DFT results

formula; case; method; remark; transition level (+/−) below Ec [eV]
substitutional F at the O site in low-density amorphous InGaZnO4 (ρ = 5.53 g/cm³); O site with Ga–O = 1.81 Å, Zn–O = 1.92 Å and In–O = 2.13 Å before defect formation; DFT-HSE06; "a learned potential made the glass; not checked against measurements; one site in one model"; -0.30